SrNi4P2 (100) surface [Cmmm], 9.7 Å film; DFT-PBEsol; surface energy 1.50 J/m2
Zr4Zn3Al (110) surface [P4/mmm], 10.8 Å film; r2SCAN+SOC; work function 3.89 eV
TaIrCoAl [R3m], neutral interstitial hydrogen, 32-atom cell; DFT-r2SCAN (remark: doubtful: the moment doesn't fit the electron count, so bands are partly filled on this k-mesh); net spin moment of the cell 0.777 μB; largest spin moment on one atom 1.635 μB
AgBC4P2N2 [Cmm2]; PBEsol+D3(BJ); mean electron effective mass 2.69 m_e